{"formula": "Ge2 Ni6 Si1", "sg": "P-62m", "xc": "rMS-RPBEl", "density of states within about 0.2 eV of the Fermi level [states/eV per atom]": 0.342}
{"formula": "C2 Cr3 Mo1 Nb1", "sg": "Cm", "case": "uniaxial strain ∥ [001]: +2%", "xc": "DFT (r2SCAN)", "remark": "doubtful: the average over energy may be far from the value at the Fermi level itself, and can even change the other way", "density of states within about 0.2 eV of the Fermi level [states/eV per atom]": 0.608}
{"formula": "Ni2CuSn4", "sg": "R-3m", "case": "+2% biaxial strain in the (0001) plane, other dimensions held", "xc": "DFT-PBEsol", "density of states within about 0.2 eV of the Fermi level [states/eV per atom]": 0.382, "energy relative to the unstrained cell [meV/atom]": 9.696, "mean in-plane stress, positive in tension [GPa]": 4.141}
{"formula": "Zr4SiN5", "sg": "R-3m", "case": "at 4 GPa", "xc": "DFT (LDA)", "density of states within about 0.2 eV of the Fermi level [states/eV per atom]": 0.341}
{"formula": "SrInSn4", "sg": "Immm", "xc": "DFT-PBEsol", "density of states within about 0.2 eV of the Fermi level [states/eV per atom]": 0.431}
{"formula": "Al1 F6 K2", "sg": "P-3m1", "case": "P = 15 GPa", "xc": "DFT (LDA)", "density of states within about 0.2 eV of the Fermi level [states/eV per atom]": 1.142}
{"formula": "YFeGe", "sg": "P4/nmm", "xc": "DFT-PBEsol", "density of states within about 0.2 eV of the Fermi level [states/eV per atom]": 1.029}
{"formula": "Al6 Cu1 Pt1", "sg": "P4/mmm", "case": "P = 12 GPa", "xc": "revTPSS", "density of states within about 0.2 eV of the Fermi level [states/eV per atom]": 0.345}
{"formula": "Au1 Rh1", "sg": "I41/amd", "case": "cell parameters taken from RhNi", "xc": "DFT (LDA)", "density of states within about 0.2 eV of the Fermi level [states/eV per atom]": 1.399, "mean Fermi velocity [10⁵ m/s]": 3.159}
{"formula": "Cu3 Ti4 W1", "sg": "P4/mmm", "xc": "DFT-PBEsol", "density of states within about 0.2 eV of the Fermi level [states/eV per atom]": 0.998, "spin polarisation near the Fermi level [%]": -0.84, "largest spin moment on one atom [μB]": 0.577}
{"formula": "Au2 F5 Pd1", "sg": "C2/m", "xc": "DFT (LDA)", "remark": "doubtful", "density of states within about 0.2 eV of the Fermi level [states/eV per atom]": 0.329}
{"formula": "ZrTiIr", "sg": "Imma", "case": "+1% biaxial strain in the (001) plane", "xc": "MS-PBEl", "density of states within about 0.2 eV of the Fermi level [states/eV per atom]": 0.734}